According to HSE06@PBE, a sheet of WMoS2Te2 (+2% biaxial strain in its plane) has an ionization potential of 5.22 eV.
At the RPBE level, a sheet of InGa5Te5Se (+1.5% biaxial strain in its plane) (remark: doubtful) shows an ionization potential of 5.28 eV.
According to rev-vdW-DF2, a nanosheet of BiSbSe3 (remark: doubtful) has an ionization potential of 5.86 eV.
At the HSE06@PBE level, a nanosheet of aluminum chloride shows an ionization potential of 8.97 eV.
At the GGA-PBE level, a nanosheet of strontium oxide shows an ionization potential of 3.26 eV.
According to PBE+SOC, a nanosheet of thallium(I) oxide has an ionization potential of 4.58 eV.
According to GGA-PBEsol, a sheet of GaS has an ionization potential of 6.28 eV.
At the GGA-PBE level, a nanosheet of LiCuBr2 (lithium copper bromide) (-0.5% uniaxial strain in its plane, at right angles to a shortest lattice vector) (remark: doubtful: the reference from which the result counts may be unsound) shows an ionization potential of 5.48 eV.
At the HSE06@PBE level, a sheet of MoS2 (-1.2% biaxial strain in its plane) shows an ionization potential of 6.03 eV.
According to r²SCAN, a nanosheet of In4TeSe2S (remark: doubtful) has an ionization potential of 5.88 eV.
According to optB88-vdW, a nanosheet of bismuth triiodide has an ionization potential of 6.83 eV.
According to HSE06@PBE, a nanosheet of Mg2SiSe6S (remark: doubtful) has an ionization potential of 6.51 eV.
At the LDA level, a nanosheet of GaBCO (remark: doubtful) shows an ionization potential of 6.58 eV.
At the LAK level, a nanosheet of lead selenide (+1.2% biaxial strain in its plane) shows an ionization potential of 4.65 eV.
At the rSCAN level, a sheet of MgPbO2 (+3% biaxial strain in its plane) (remark: doubtful) shows an ionization potential of 4.86 eV.
At the TPSS level, a nanosheet of BiAsSe2Te (remark: doubtful) shows an ionization potential of 5.87 eV.
According to LDA, a sheet of Sc2Pb2S5 has an ionization potential of 6.29 eV.
At the vdW-DF-cx level, a nanosheet of BiSbTe3 (+1% biaxial strain in its plane) (remark: doubtful) shows an ionization potential of 5.26 eV.
At the GGA-PBE level, a nanosheet of P2SeS2 (on the lattice of As2SeS2) shows an ionization potential of 5.93 eV.
At the HSE06@PBE level, a nanosheet of CaPb3I8 (calcium lead iodide) shows an ionization potential of 6.96 eV.
According to rev-vdW-DF2, a nanosheet of SnGeSb4Te8 (+2% uniaxial strain along a shortest lattice vector) has an ionization potential of 4.87 eV.
At the GGA-PBEsol level, a sheet of SnGeBi4Te8 shows an ionization potential of 4.91 eV.
At the GGA-PBE level, a nanosheet of HfSnSiGeTe8 (remark: doubtful) shows an ionization potential of 4.66 eV.
According to PBE+SOC, a nanosheet of gallium selenide (+3% uniaxial strain in its plane, at right angles to a shortest lattice vector, other dimensions held) has an ionization potential of 5.74 eV.